First-principles data

Y in place of Hf at the 180° domain wall on (110) in polar orthorhombic (Pca21) HfO2, with the tetragonal pattern reversed and the polar layers in register, charge -1, defect at (0, 0, 0) of the non-polar parent's cell, one defect per 73 Å² of wall, wall moving with oxygen crossing the cation plane by PBEsol on r2SCAN+rVV10 geometries (remark: not checked against measurements; depends on the cell's width; uncorrected for its images' field, which can attract the wall) → highest overall climb for the wall to pass the defect (easier direction) 0.334 eV, highest overall climb for the wall to pass the defect (harder direction) 0.379 eV
Ta in place of Hf paired with N in place of O at the 180° domain wall on (010) in polar orthorhombic (Pca21) Hf0.5Zr0.5O2, tetragonal distortion pattern retained, polar layers in registry, alternating cation planes along [001], q = 0, defect pair at fractional coordinates (0, 0, 0) and (0.25, -0.25, 0.25) of the nonpolar parent, 3-coordinate O site, 53 Å² of wall per pair, wall migration without oxygen leaving its cation tetrahedron by r2SCAN on r2SCAN+rVV10 geometries (remark: not checked against measurements; the wall slides freely from some places) → highest overall climb for the wall to pass the defect (easier direction) 0.287 eV, highest overall climb for the wall to pass the defect (harder direction) 0.685 eV
V_O at the 180° (010) domain wall in orthorhombic Pca2_1 HfO2, with the tetragonal pattern kept and the polar layers in register, at -1% biaxial strain across the polar axis, charge +2, defect at (0.25, 0.25, 0.25) of the non-polar parent's cell, 4-fold O site, one defect per 53 Å² of wall, wall moving with oxygen staying in its cation tetrahedron by HSE06 on r2SCAN+rVV10 geometries (remark: not checked against measurements; the wall slides freely from some places; uncorrected for its images' field, which can attract the wall) → highest overall climb for the wall to pass the defect (easier direction) 1.017 eV, highest overall climb for the wall to pass the defect (harder direction) 1.019 eV
B_Al complexed with Sc_Al at the (21-30) wall between 180° domains in wurtzite-structured AlN, array of kinks spaced 2.5 cells apart on an IDB*, wall moves as the kinks move, defect of charge 0 with its members at (0.333, 0.667, 0) and (-0.667, -0.333, 0) of the non-polar parent cell, wall area 82 Å²/defect by r2SCAN on r2SCAN+rVV10 geometries (remark: not checked against measurements) → highest overall climb for the wall to pass the defect (easier direction) 1.294 eV, highest overall climb for the wall to pass the defect (harder direction) 1.294 eV, barrier for the same area of wall without the defect 1.027 eV
V_O at the 180° (100) domain wall in orthorhombic Pca2_1 ZrO2, 3-coordinate O site, defect at (0.25, 0.75, 0.25) of the nonpolar prototype cell, charge state 0, one per 51 Å² of a wall that preserves the tetragonal pattern and polar-layer registry and moves with each O staying in its cation tetrahedron by r2SCAN+rVV10 (remark: not checked against measurements; the wall slides freely from some places; the fixed cell favours places midway through a step; depends on the cell's width) → highest overall climb for the wall to pass the defect (easier direction) 0.353 eV, highest overall climb for the wall to pass the defect (harder direction) 0.368 eV
Si impurity replacing Hf at the 180° DW on (100) in the polar o-phase (Pca2_1) of HfO2, tetragonal order retained and polar layers in registry across the DW, defect charge 0, site (0, 0, 0) of the nonpolar reference cell, 1 defect/51 Å² of DW, DW propagation by intra-tetrahedral O displacement by LDA on r2SCAN+rVV10 geometries (remark: not checked against measurements; the fixed cell favours places midway through a step; depends on the cell's width) → highest overall climb for the wall to pass the defect (easier direction) 0.954 eV, highest overall climb for the wall to pass the defect (harder direction) 0.959 eV
B in place of Al paired with O in place of N at the 180° domain wall on (10-10) in wurtzite AlN, the zigzag inversion boundary IDB*, charge +1, defect at (0.333, 0.667, 0) and (-0.333, 0.333, 0) of the non-polar parent's cell, one defect per 93 Å² of wall, wall moving held flat by LDA on r2SCAN+rVV10 geometries (remark: not checked against measurements; uncorrected for its images' field, which can attract the wall) → highest overall climb for the wall to pass the defect (easier direction) 3.515 eV, highest overall climb for the wall to pass the defect (harder direction) 3.634 eV